Simulation summary

According to transition-state theory on optB88-vdW//r²SCAN+rVV10, tricarbonyl(cycloheptatriene)molybdenum adsorbed on a full inhibitor layer of ethanol (bound by EtOH + OH* → C2H5O* + H2O; 5.4 per nm²) on a-Al$_2$O$_3$ slab with 7.2 surface OH per nm² (1.11 nm² cell) (remark: not checked against measurements; one patch of a glass that a learned potential made; the slab has a lower form; with estimated vibrations) has a Arrhenius activation energy of molecular desorption (250 °C) of 0.74 eV, a log10 of the rate constant of molecular desorption in s⁻¹ (150 °C) of 9.1, a log10 of the rate constant of molecular desorption in s⁻¹ (250 °C) of 10.8 and a log10 of the rate constant of molecular desorption in s⁻¹ (350 °C) of 11.9.
According to transition-state theory on HSE06-D3(BJ)//r²SCAN+rVV10, pentakis(dimethylamido)tantalum adsorbed on Cu$_2$O(100) with 5.6×10¹⁴ cm⁻² bridging OH (copper native oxide model) (1.43 nm² cell) (remark: not checked against measurements) has a Arrhenius activation energy of molecular desorption (250 °C) of 1.23 eV, a log10 of the rate constant of molecular desorption in s⁻¹ (150 °C) of 4.2, a log10 of the rate constant of molecular desorption in s⁻¹ (250 °C) of 7.0, a log10 of the rate constant of molecular desorption in s⁻¹ (350 °C) of 8.9 and a log10 of the rate constant of molecular desorption in s⁻¹ (450 °C) of 10.2.
According to transition-state theory on r²SCAN+rVV10, bis(ethylcyclopentadienyl)ruthenium adsorbed on a full inhibitor layer of 2,2,6,6-tetramethyl-3,5-heptanedione (enol) (bound by Hthd + OH* → C11H19O2* + H2O; 1.4 per nm²) on a-SiO$_2$ slab with 4.1 surface OH per nm² (1.45 nm² cell) (remark: not checked against measurements; one patch of a glass that a learned potential made; the reference layer relaxed to a lower form; the slab has a lower form; with estimated vibrations) has a Arrhenius activation energy of molecular desorption (250 °C) of 0.74 eV, a log10 of the prefactor of molecular desorption in s⁻¹ (250 °C) of 18.2, a log10 of the rate constant of molecular desorption in s⁻¹ (150 °C) of 9.4, a log10 of the rate constant of molecular desorption in s⁻¹ (250 °C) of 11.1 and a log10 of the rate constant of molecular desorption in s⁻¹ (350 °C) of 12.2.
According to transition-state theory on optB88-vdW//r²SCAN+rVV10, (cyclopentadienyl)tris(dimethylamido)hafnium adsorbed on a full inhibitor layer of pyrrole (bound by pyrrole → C4H4N* + ½ H2; 4.7 per nm²), less one molecule per cell, on bare W(110) (1.48 nm² cell) (remark: not checked against measurements; with estimated vibrations) has a Arrhenius activation energy of molecular desorption (250 °C) of 1.21 eV, a log10 of the rate constant of molecular desorption in s⁻¹ (150 °C) of 4.7, a log10 of the rate constant of molecular desorption in s⁻¹ (250 °C) of 7.5 and a log10 of the rate constant of molecular desorption in s⁻¹ (350 °C) of 9.3.
According to transition-state theory on optB88-vdW//r²SCAN+rVV10, tetrakis(dimethylamido)hafnium adsorbed on a full inhibitor layer of (dimethylamino)dimethyl(octyl)silane (bound by SiMe2(nOct)(NMe2) → SiC12H28N* + ½ H2; 1.3 per nm²), less one molecule per cell, on clean (111) surface of copper (1.48 nm² cell) (remark: not checked against measurements; with estimated vibrations) has a Arrhenius activation energy of molecular desorption (250 °C) of 1.51 eV, a log10 of the rate constant of molecular desorption in s⁻¹ (150 °C) of 4.3, a log10 of the rate constant of molecular desorption in s⁻¹ (250 °C) of 7.8 and a log10 of the rate constant of molecular desorption in s⁻¹ (350 °C) of 10.1.
According to transition-state theory on r²SCAN+rVV10, acetic acid adsorbed on AlN(0001), with NH2 on three in four of the top Al atoms and NH3 on the rest (1.00 nm² cell) (remark: not checked against measurements; the polar slab has an unscreened field) has a Arrhenius activation energy of molecular desorption (250 °C) of 0.56 eV, a log10 of the prefactor of molecular desorption in s⁻¹ (250 °C) of 16.6, a log10 of the rate constant of molecular desorption in s⁻¹ (150 °C) of 9.9, a log10 of the rate constant of molecular desorption in s⁻¹ (250 °C) of 11.2, a log10 of the rate constant of molecular desorption in s⁻¹ (350 °C) of 12.0 and a log10 of the rate constant of molecular desorption in s⁻¹ (450 °C) of 12.6.
According to transition-state theory on r²SCAN+rVV10, H2 adsorbed on a full inhibitor layer of CF3COOH (bound by CF3COOH + NH2* → C2O2F3* + NH3; 3.4 per nm²) on a-Si$_3$N$_4$ with 4.3 NH$_2$/nm² and 4.3 NH/nm² (1.16 nm² cell) (remark: this method missed its lab check on layers' densities and losses; one patch of a glass that a learned potential made; the slab has a lower form) has a Arrhenius activation energy of molecular desorption (250 °C) of 0.01 eV, a log10 of the prefactor of molecular desorption in s⁻¹ (250 °C) of 12.6, a log10 of the rate constant of molecular desorption in s⁻¹ (150 °C) of 12.5, a log10 of the rate constant of molecular desorption in s⁻¹ (250 °C) of 12.5, a log10 of the rate constant of molecular desorption in s⁻¹ (350 °C) of 12.5 and a log10 of the rate constant of molecular desorption in s⁻¹ (450 °C) of 12.5.
At the transition-state theory on HSE06-D3(BJ)//r²SCAN+rVV10 level, HfI4 adsorbed on a-HfO$_2$ slab with 6.7 surface OH per nm² (1.19 nm² cell) (remark: not checked against measurements; one patch of a glass that a learned potential made) shows a Arrhenius activation energy of molecular desorption (250 °C) of 3.32 eV, a log10 of the rate constant of molecular desorption in s⁻¹ (150 °C) of -21.3, a log10 of the rate constant of molecular desorption in s⁻¹ (250 °C) of -13.7, a log10 of the rate constant of molecular desorption in s⁻¹ (350 °C) of -8.6 and a log10 of the rate constant of molecular desorption in s⁻¹ (450 °C) of -5.0.
At the transition-state theory on r²SCAN+rVV10 level, HfCl4 adsorbed on a full inhibitor layer of acetic acid (bound by AcOH + OH* → C2H3O2* + H2O; 4.1 per nm²), less one molecule per cell, on amorphous TiO2 with 4.1 OH per nm² (1.46 nm² cell) (remark: not checked against measurements; one patch of a glass that a learned potential made; with estimated vibrations) shows a Arrhenius activation energy of molecular desorption (250 °C) of 1.20 eV, a log10 of the prefactor of molecular desorption in s⁻¹ (250 °C) of 17.4, a log10 of the rate constant of molecular desorption in s⁻¹ (150 °C) of 3.0, a log10 of the rate constant of molecular desorption in s⁻¹ (250 °C) of 5.8 and a log10 of the rate constant of molecular desorption in s⁻¹ (350 °C) of 7.6.
At the transition-state theory on rev-vdW-DF2//r²SCAN+rVV10 level, dimethylbis(methylcyclopentadienyl)hafnium adsorbed on a-Ta$_2$O$_5$ slab with 4.7 surface OH per nm² (1.27 nm² cell) (remark: not checked against measurements; one patch of a glass that a learned potential made; the slab has a lower form) shows a Arrhenius activation energy of molecular desorption (250 °C) of 1.08 eV, a log10 of the rate constant of molecular desorption in s⁻¹ (150 °C) of 5.5, a log10 of the rate constant of molecular desorption in s⁻¹ (250 °C) of 8.0, a log10 of the rate constant of molecular desorption in s⁻¹ (350 °C) of 9.6 and a log10 of the rate constant of molecular desorption in s⁻¹ (450 °C) of 10.8.
At the transition-state theory on rev-vdW-DF2//r²SCAN+rVV10 level, 1-octanethiol adsorbed on clean (0001) surface of ruthenium (1.57 nm² cell) (remark: this method missed its lab check on desorption; crowded by its periodic images) shows a Arrhenius activation energy of molecular desorption (250 °C) of 2.26 eV, a log10 of the rate constant of molecular desorption in s⁻¹ (150 °C) of -6.7, a log10 of the rate constant of molecular desorption in s⁻¹ (250 °C) of -1.5, a log10 of the rate constant of molecular desorption in s⁻¹ (350 °C) of 1.9 and a log10 of the rate constant of molecular desorption in s⁻¹ (450 °C) of 4.4.
At the transition-state theory on optB88-vdW//r²SCAN+rVV10 level, AsH3 adsorbed on amorphous Si$_2$N$_2$O (1.7 NH$_2$/nm², 3.4 OH/nm², 3.4 NH/nm²) (1.18 nm² cell) (remark: not checked against measurements; one patch of a glass that a learned potential made; the slab has a lower form) shows a Arrhenius activation energy of molecular desorption (250 °C) of 0.24 eV, a log10 of the rate constant of molecular desorption in s⁻¹ (150 °C) of 11.8, a log10 of the rate constant of molecular desorption in s⁻¹ (250 °C) of 12.4, a log10 of the rate constant of molecular desorption in s⁻¹ (350 °C) of 12.7 and a log10 of the rate constant of molecular desorption in s⁻¹ (450 °C) of 13.0.